DFT results

| Compound | Space group | Method | Calculated minimum direct band gap [eV] |
|---|---|---|---|
| potassium lithium zinc telluride (KLiZnTe<sub>2</sub>) | #119 | DFT-HSE06 | 2.475 |